DFT results

Compound & Space group & Case & Functional & Remark & Result \\
\hline
CaRu$_2$O$_6$ & P-31m, no. 162 & - & r2SCAN & - & energy to give off O2 1.66 eV per molecule; mass that the first step gives off as O2 2.4 % \\
K$_{24}$Ir$_8$O$_{33}$ & Amm2, no. 38 & - & r2SCAN & the crystal is unstable & energy to give off O2 0.90 eV per molecule \\
La$_4$Pt$_6$O$_{19}$ & P-3m1, no. 164 & - & r2SCAN & the crystal is unstable & energy to give off O2 -0.94 eV per molecule \\
NaSr$_2$IrO$_6$ & P2$_1$/c, no. 14 & - & r2SCAN & - & energy to give off O2 0.69 eV per molecule; mass that the first step gives off as O2 1.8 % \\
LiCoV$_4$O$_8$ & F-43m, no. 216 & species: O2 & r2SCAN & - & energy to give off O2 5.25 eV per molecule; mass that the first step gives off as O2 2.8 % \\
Ti$_{22}$Ta$_2$O$_{49}$ & Pmm2, no. 25 & - & r2SCAN+U & the crystal is unstable & energy to give off O2 2.51 eV per molecule \\
Tl$_4$RhRu$_3$O$_{14}$ & R-3m, no. 166 & - & r2SCAN & - & energy to give off O2 2.01 eV per molecule; mass that the first step gives off as O2 1.2 % \\
La$_2$ZnNiO$_6$ & P2$_1$/c, no. 14 & - & r2SCAN+U & the crystal is unstable & energy to give off O2 1.07 eV per molecule \\
BaSr$_3$Fe$_2$Ti$_2$O$_{12}$ & P4/mmm, no. 123 & - & r2SCAN+U & the crystal is unstable & energy to give off O2 -0.93 eV per molecule \\
PtRhO$_4$ & P2/m, no. 10 & - & r2SCAN & the crystal is unstable & energy to give off O2 1.39 eV per molecule \\
NaBa2IrO6 & Fm-3m & - & r2SCAN & - & energy to give off O2 2.17 eV per molecule; mass that the first step gives off as O2 2.4 % \\
Bi$_{17}$W$_3$O$_{34}$ & P1, no. 1 & - & r2SCAN+U & the crystal is unstable & energy to give off O2 4.24 eV per molecule \\